First-principles data

Within r2SCAN+rVV10, a free-standing (100) film of 8 cation layers cut from polar orthorhombic (Pca21) Hf0.5Zr0.5O2 (polar axis c, Hf and Zr in alternate planes, bare) (remark: not checked against measurements) is found to have a surface energy σ (mean of both faces) of 1.9 J/m², a total energy relative to the bulk m-phase (P21/c) of 413.2 meV per cation, a bulk energy of the parent phase with respect to monoclinic P21/c bulk of 38.7 meV per cation and a ΔE_vac (P+ surface minus P− surface) of -0.30 eV.
Within one-shot HSE06 on r2SCAN+rVV10 orbitals and geometries, a free-standing (110) slab of polar orthorhombic (Pca21) HfO₂ with 8 cation layers (polar axis along c, 1 O per surface replaced by 2 Cl each, per 36 Å² cell) (remark: not checked against measurements) is found to have a surface energy σ (mean of both faces, relative to the crystal and free HCl and H2O at 0 K) of 0.5 J/m², an excess energy over the bulk monoclinic (P21/c) polymorph and free HCl and H₂O molecules at 0 K of 226.1 meV per cation, a bulk energy of the parent phase with respect to monoclinic P21/c bulk of 71.9 meV per cation, an E_sub per substitution of 2 Cl for one O on the pristine slab, using HCl and producing H₂O (negative when energetically favoured) of -2.574 eV and a ΔIP vs. bare film (bulk VBM reference, mean of both surfaces) of 2.65 eV.
a free-standing (111) slab of polar orthorhombic (Pca21) ZrO₂ with 2 cation layers (polar axis [001], positive face: F⁻ added, negative face: O → F, 1 each per 46 Å²) was studied in one-shot HSE06 on r2SCAN+rVV10 orbitals and geometries (remark: not checked against measurements), where its surface energy σ (mean of both faces, relative to the crystal and free HF and H2O at 0 K) equals 0.7 J/m², its excess energy over the bulk monoclinic (P21/c) polymorph and free HF and H₂O molecules at 0 K equals 556.1 meV per cation, its bulk energy of the parent phase with respect to monoclinic P21/c bulk equals 62.4 meV per cation, its formation energy per surface charge pair from the bare film and HF, with H₂O as byproduct (negative values are favorable) equals -2.515 eV and its ΔIP vs. bare film (bulk VBM reference, mean of both surfaces) equals 0.24 eV.